Computed values

At the r2SCAN ΔSCF on r2SCAN+rVV10 geometries level, a surface Pd atom (bonded to 9 Pd, and to N of the adsorbate; 0.2 Å above the adsorbate-free surface's top heavy atom; one of 2 alike) beside the adsorbed product of the step Ti(NMe2)4 → Ti(NMe2)3* + NMe2* on pristine Pd(111) (adsorption density 0.95 nm⁻²) (remark: its lab check passed, but had no case like this; the product may have lower forms) shows a Pd 3d5/2 core-level binding energy (CLBE, Fermi-level reference, aligned to one measured peak) of 335.26 eV, a Pd 3d5/2 core-level shift with respect to the substrate line of 0.17 eV, an initial-state component of the Pd 3d5/2 binding energy shift with respect to the substrate line of 0.13 eV and a final-state relaxation term in BE(Pd 3d5/2) − BE(substrate Pd 3d5/2) of 0.04 eV.